{"compound": "ScUTe3", "space_group": "No. 63", "method": "r2SCAN+rVV10", "magnitude of the spin contribution to the uranium magnetic moment in the presence of SOC [μ_B]": 2.60, "total spin magnetization with SOC [μB per formula unit]": 2.85}
{"compound": "RaCm2F8", "space_group": "No. 12", "method": "r²SCAN", "absolute local spin moment on curium including SOC [μ_B]": 6.26}
{"compound": "Zn2CoTeO6", "space_group": "No. 15", "method": "r2SCAN+U", "magnitude of the spin contribution to the cobalt magnetic moment in the presence of SOC [μ_B]": 2.60}
{"compound": "Li3PtO4", "space_group": "P2/c", "method": "r²SCAN", "magnitude of the spin contribution to the platinum magnetic moment in the presence of SOC [μ_B]": 0.21}